Calculated properties

rev-vdW-DF2//r2SCAN+rVV10 gives F2 adsorbed on bare monoclinic ZrO2(-111) (coverage 0.75 per nm², reacted: split into 2 × F (on Zr), 1 F-F bond opened) (remark: not checked against measurements) a reactive adsorption energy from the gas (negative if exothermic) of -4.08 eV.
ωB97X-D3(BJ) predicts that the reactant complex of the gas-phase abstraction Ru(dmpd)2 + H → Ru(CH3C(CH2)CHC(CH2)CH2)(dmpd) + H2 (doublet; dmpd: 2,4-dimethylpentadienyl) has a C-H distance (bond that the reaction breaks) of 1.10 Å, a C-H Mayer bond order (bond that the reaction breaks) of 0.96, a H-H distance (bond that the reaction forms) of 2.44 Å and a H-H Mayer bond order (bond that the reaction forms) of 0.00.